Within HSE06+D3(BJ), monoclinic Bi₄SeS₃I₄ (#6) (remark: doubtful: it includes the strain energy of another functional's geometry) is found to have a mixing enthalpy with respect to Pnma BiSI and Pnma BiSeI of 1.887 meV per atom.